Simulation summary

HSE06 on r²SCAN geometries gives an H atom (of a hydroxyl; nearest O at 0.998 and 1.76 Å; its O has Ga at 1.94 Å (which has 4 O), Zn at 2.05 Å (4 O), Zn at 2.21 Å (5 O)) at interstitial H (charge +1; as a hydroxyl; nearest metals Ga at 2.4 Å, Zn at 2.5 Å, Zn at 2.6 Å, Zn at 2.8 Å and Ga at 2.9 Å) in amorphous In-Ga-Zn oxide (In:Ga:Zn = 1:1:2) (remark: such values missed their lab check, which had only other elements; a learned potential made the glass) a ²H quadrupole coupling constant C_Q of 0.199 MHz and a quadrupolar asymmetry parameter η_Q of 0.03.